Computed values

r²SCAN gives the (010) surface of kyanite-type Al2GeO5 (P-1) a surface energy of 1.2 J/m2.
r²SCAN gives TmZrGe₄ (113) (Amm2) a surface energy of 1.2 J/m2.
r²SCAN predicts that Cu₆Al₁₉S₃₂ (001) (P4̄2m) has a surface energy of 0.5 J/m2.
r²SCAN predicts that Ta₂FeOsAl₂ (102̄) (P2₁/m) has a surface energy of 2.6 J/m2.